First-principles data

Compound, System, Functional, Remark, Electric quadrupole coupling constant C_Q of the O-17 nucleus [MHz]
low-density a-InGaZnO₄ (ρ = 5.53 g/cm³), "O atom (bonded to 1 In, 2 Ga and 1 Zn at 1.87 to 2.22 Å), non-defective cell, melt-quench realization 1", HSE06 on r²SCAN geometries, such values missed their lab check; a learned potential made the glass, -2.75